HfSiO4 [I4_1/amd], N_O center; DFT (r2SCAN); net atomic charge of N from Bader analysis, defect charge state +5: 0.63 e; net atomic charge of N from Bader analysis, defect charge state +4: 0.41 e; net atomic charge of N from Bader analysis, defect charge state 0: -1.47 e; net atomic charge of N from Bader analysis, defect charge state -1: -1.98 e